Simulation summary

* β-Ga2O3 [C2/m], Zr on Ga's site next to a vacancy of O, on the Ga site with 6 O neighbours at a mean 2.00 Å and the O site with 3 Ga neighbours at a mean 1.87 Å, net spin 0 μB at charge +1 and 1 μB at charge 0: DD-r²SCAN (remark: the pair isn't bound at some charges; the host also self-traps holes; from an extrapolated curve; such barriers missed their lab check, and real ones can be far lower) activation barrier for capture of a hole at charge 0, Marcus model 2.13 eV
* wurtzite aluminum nitride [#186], O interstitial, net spin 1 μB at charge +1 and 0 μB at charge 0: r²SCAN (remark: the same atoms are lower as another defect; from an extrapolated curve; such barriers missed their lab check, and real ones can be far lower) activation barrier for capture of a hole at charge 0, Marcus model 0.09 eV
* diamond cubic Si [Fd-3m], Ge on Si's site next to Te on Si's site, net spin 0 μB at charge +2 and 1 μB at charge +1: r²SCAN (remark: such barriers missed their lab check, and real ones can be far lower) Marcus barrier for electron capture in charge state +2 1.21 eV, ΔE_b for hole capture, q = +1 (classical, from potential energy curves along the configuration coordinate) 1.20 eV, activation barrier for capture of a hole at charge +1, Marcus model 1.64 eV
* zinc-blende silicon carbide, substitutional Be impurity at the Si site, net spin 2 μB at charge 0 and 1 μB at charge -1: HISS (remark: the spin is unsure; the carrier changes its orbital on the way; such barriers missed their lab check, and real ones can be far lower) Marcus barrier for electron capture in charge state 0 0.80 eV, activation barrier for capture of a hole at charge -1, Marcus model 0.00 eV
* c-boron nitride, substitutional C impurity at the N site, net spin 0 μB at charge +1 and 1 μB at charge 0: r²SCAN (remark: one charge would lose its carrier to a band; from an extrapolated curve; such barriers missed their lab check, and real ones can be far lower) activation barrier for capture of a hole at charge 0, Marcus model 0.13 eV
* cubic indium sesquioxide, substitutional Na impurity at the In site, on the In site with 6 O neighbours at a mean 2.18 Å, net spin 1 μB at charge -1 and 0 μB at charge -2: r²SCAN (remark: one charge is never the lowest (negative U); from an extrapolated curve; such barriers missed their lab check, and real ones can be far lower) Marcus barrier for electron capture in charge state -1 0.51 eV
* zinc-blende GaAs [F-43m], interstitial As, net spin 1 μB at charge 0 and 0 μB at charge -1, in a metastable form at charge 0: HISS (remark: other motions may carry the capture; such barriers missed their lab check, and real ones can be far lower) Marcus barrier for electron capture in charge state 0 0.05 eV
* wurtzite gallium(III) nitride, Zn-vacancy pair (Zn_Ga–V_Ga), net spin 3 μB at charge -1 and 2 μB at charge -2: HISS (remark: the spin is unsure; the pair isn't bound at some charges; such barriers missed their lab check, and real ones can be far lower) Marcus barrier for electron capture in charge state -1 0.56 eV, activation barrier for capture of a hole at charge -2, Marcus model 0.69 eV